DFT results

monolayer of GeSe isostructural with SnS, at -2% strain along the zigzag axis with the other axis held, relaxed from a polar start by r²SCAN+rVV10 (remark: not checked against measurements) => shortest Ge–Se interatomic distance for Ge with 5 neighbours 2.53 Å, longest Ge–Se bond distance at the 5-coordinate Ge site 3.42 Å